First-principles data

Formula & Symmetry & System & Functional & Remark & Energy of formation [eV] \\
\hline
Ca3Ir2B & #15 & neutral vacant boron site, 24-atom supercell, referenced to the pure elements & HSE06 & doubtful: it includes the strain energy of another functional's geometry & 1.44 \\